First-principles data

At the PBEsol level, threefold F beside two Sc in HfO2, 3 nm on 1 nm of SiO2 with a dipole of +0.2 V shows an equivalent oxide thickness of 1.68 nm.

According to RPBE, a (001)-oriented surface of Li3Ba4SiP2 [#6] has an adsorption energy of N by RPBE of -0.60 eV.

At the r²SCAN level, BiBO3 [R-3c] shows a formation energy of -1.97 eV/atom.

At the r²SCAN+rVV10 level, LaZrRh2 [Pm-3m] shows a volume of 20.0 Å³/atom.

At the r²SCAN+rVV10 level, NaAg2TaTe4 [#121] shows a volume of 30.3 Å³/atom.

At the r²SCAN level, Nb4PtSiSb2 [I4/mcm] shows a net magnetic moment of 0.00 μB/atom.

According to r²SCAN, Er2RhIrGa4 [#38] has a density of 10.63 g/cm³ and a states at Fermi level of 0.58 per eV per atom.

At the HSE06 level, NbVO5 [#14] shows a calculated band gap of 3.51 eV.

At the r²SCAN+rVV10 level, BaOsO5 [#75] shows a density of 6.36 g/cm³, an energy above competing phases of 92 meV/atom and a cohesive energy of 5.26 eV/atom.

According to r²SCAN+rVV10, KSnCl3 [#36] has a formation energy of -1.65 eV/atom.

According to r²SCAN+rVV10, a (001)-oriented surface of Ir2InP2 [#139] has a work function of 3.94 eV.

At the r²SCAN level, a Va_Cu^{×} center in Ti2CuAl5 [#123] (μ_Cu at the Cu-rich limit) shows a formation energy of 1.83 eV.

At the r²SCAN+rVV10 level, a (101)-oriented surface of AcPtSn [#62] shows a work function of 2.63 eV.

According to r²SCAN, ZrReP [#189] has a density of 11.00 g/cm³, an energy above competing phases of 87 meV/atom, a cohesive energy of 6.49 eV/atom and a states at Fermi level of 0.51 per eV per atom.

At the r²SCAN+D4 level, CuAlTe2 [#122] shows a formation energy of -0.40 eV/atom.

According to r²SCAN, Zr3Ga2 [P4/mbm] has a net magnetic moment of 0.00 μB/atom.